monoclinic (P21/c) Hf0.5Zr0.5O2 with Al on 3.12% of the cation sites and P on 3.12% of the cation sites (stress-free, one quasi-random Hf15Zr15AlPO64 cell) was studied in r2SCAN+rVV10, where its monoclinic angle equals 99.5 degrees and its volume per cation site equals 34.65 Å³.